Calculated properties

Q: What does r2SCAN-D4//ωB97X-D3(BJ) give for the gas-phase dissociative ionization e⁻ + Cu(nacnac)(PF3) → Cu(nacnac) + PF3⁺ + 2 e⁻ (nacnac: N,N'-dimethyl-2,4-pentanediiminato) (remark: not checked against measurements)?
A: The thermochemical reaction threshold ΔE(0 K) is 12.64 eV.

Task: estimate the B2GP-PLYP-D3(BJ)//ωB97X-D3(BJ) result for the gas-phase dipolar dissociation PCl2(NiPr2) + e⁻ → PCl2⁻ + NiPr2⁺ (rearranged) + e⁻ (remark: not checked against measurements).
Answer: thermochemical reaction threshold ΔE(0 K) 6.16 eV

Task: estimate the r2SCAN-D4//ωB97X-D3(BJ) result for the gas-phase dissociative ionization e⁻ + MnCp(CO)2(PF3) → MnCp(CO)2⁺ + PF3 + 2 e⁻ (remark: not checked against measurements; the double hybrid and the other functionals disagree; a ground state's spin is unsure).
Answer: thermochemical reaction threshold ΔE(0 K) 9.40 eV

Task: estimate the ωB97M-V//ωB97X-D3(BJ) result for the gas-phase dissociative electron attachment e⁻ + S(OEt)2 → S(OEt) + OEt⁻ (remark: not checked against measurements).
Answer: thermochemical reaction threshold ΔE(0 K) 1.13 eV

Q: What does r2SCAN-D4//ωB97X-D3(BJ) give for the gas-phase dissociative ionization e⁻ + Zr(NHtBu)(OMe)3 → Zr(NHtBu)(OMe)2 + OCH3⁺ (rearranged) + 2 e⁻ (remark: not checked against measurements)?
A: The thermochemical reaction threshold ΔE(0 K) is 12.04 eV.

Task: estimate the ωB97M-V//ωB97X-D3(BJ) result for the gas-phase dissociative electron attachment e⁻ + Cr(C2H4)(CO)5 → Cr(C2H4)(CO)4⁻ + CO (remark: not checked against measurements).
Answer: thermochemical reaction threshold ΔE(0 K) -0.08 eV

Q: What does PBE0-D3(BJ)//ωB97X-D3(BJ) give for the gas-phase dissociative ionization e⁻ + SeMe(NEt2) → Se(NEt2) + CH3⁺ + 2 e⁻ (remark: not checked against measurements)?
A: The thermochemical reaction threshold ΔE(0 K) is 12.14 eV.

Task: estimate the CCSD(T)//ωB97X-D3(BJ) result for the gas-phase ion-pair formation e⁻ + Si(NMe2) → Si⁻ + NMe2⁺ (rearranged) + e⁻ (remark: not checked against measurements).
Answer: thermochemical reaction threshold ΔE(0 K) 8.27 eV

Task: estimate the B2GP-PLYP-D3(BJ)//ωB97X-D3(BJ) result for the gas-phase ion-pair formation e⁻ + Y(NH2)(OiPr)2 → Y(OiPr)2⁺ + NH2⁻ + e⁻ (remark: not checked against measurements).
Answer: thermochemical reaction threshold ΔE(0 K) 8.66 eV

Task: estimate the PBE0-D3(BJ)//ωB97X-D3(BJ) result for the gas-phase ion-pair formation e⁻ + Hf(OMe)4(thf) → Hf(OMe)4⁻ + THF⁺ + e⁻ (thf: tetrahydrofuran) (remark: not checked against measurements).
Answer: thermochemical reaction threshold ΔE(0 K) 10.23 eV

Q: What does r2SCAN-D4//ωB97X-D3(BJ) give for the gas-phase dissociative electron attachment e⁻ + Fe(CO)4(NMe3) → Fe(CO)3(NMe3)⁻ + CO (remark: not checked against measurements; the double hybrid and the other functionals disagree)?
A: The thermochemical reaction threshold ΔE(0 K) is 0.36 eV.

Task: estimate the CCSD(T)//ωB97X-D3(BJ) result for the gas-phase dissociative ionization e⁻ + Te(NEtMe)2 → Te(NEtMe) + NEtMe⁺ (rearranged) + 2 e⁻ (remark: not checked against measurements).
Answer: thermochemical reaction threshold ΔE(0 K) 7.05 eV

Q: What does ωB97M-V//ωB97X-D3(BJ) give for the gas-phase dissociative electron attachment e⁻ + Ni(OH)(dmamp) → Ni(dmamp)⁻ + OH (dmamp: 1-dimethylamino-2-methyl-2-propoxo) (remark: not checked against measurements; a ground state's spin is unsure)?
A: The thermochemical reaction threshold ΔE(0 K) is 3.89 eV.

Q: What does ωB97M-V//ωB97X-D3(BJ) give for the gas-phase dissociative electron attachment e⁻ + Ni(Me-amd)2 → Ni(Me-amd) + Me-amd⁻ (Me-amd: N,N'-dimethylacetamidinato) (remark: not checked against measurements)?
A: The thermochemical reaction threshold ΔE(0 K) is 1.92 eV.

Task: estimate the CCSD(T)//ωB97X-D3(BJ) result for the gas-phase ion-pair formation e⁻ + HfCp(OMe) → HfCp⁺ + OCH3⁻ + e⁻ (remark: not checked against measurements; a ground state's spin is unsure).
Answer: thermochemical reaction threshold ΔE(0 K) 9.87 eV

Task: estimate the CCSD(T)//ωB97X-D3(BJ) result for the gas-phase dissociative ionization e⁻ + GaCl2(NEtMe) → GaCl(NEtMe) + Cl⁺ + 2 e⁻ (remark: not checked against measurements).
Answer: thermochemical reaction threshold ΔE(0 K) 17.28 eV